DFT results

## B-type NiSi2 on Si with Pt first and 1/3 Al in layer 2 at a doping concentration of 3 × 10²⁰ cm⁻³
PBEsol interface lineup with HSE06 bulk band edges including spin-orbit coupling results
energy barrier for electrons: 0.823 eV